Simulation summary

We ran DFT-r2SCAN on BaRu3Ni2 (space group P6/mmm) and found that its elastic stiffness coefficient c33 is 243.6 GPa, its elastic stiffness coefficient c44 is 57.82 GPa and its Hill-averaged Poisson ratio is 0.424.